{"formula": "InGaAlAs3", "sg": "P3m1", "xc": "PBE+D3(BJ)", "calculated minimum direct band gap [eV]": 0.223}
{"formula": "MnS2", "sg": "Pnnm", "case": "+0.75% [100] uniaxial strain", "xc": "AM05", "magnetic moment [μB/atom]": 0.0}